Computed values

Q: What does DFT-PBE give for PdAuAgSn [R-3m] (under an applied pressure of 5 GPa)?
A: The volume is 17.7 Å³ per atom.

Q: What does DFT-PBEsol give for NbMoCSi [Pmn2$_{1}$]?
A: The volume is 12.9 Å³ per atom.

Q: What does vdW-DF-C09 give for B2 WMo?
A: The volume is 15.6 Å³ per atom.

Task: estimate the PET-OMat-S (machine-learned potential) result for Nb2Si2Ge3C [Fmm2].
Answer: volume 17.7 Å³ per atom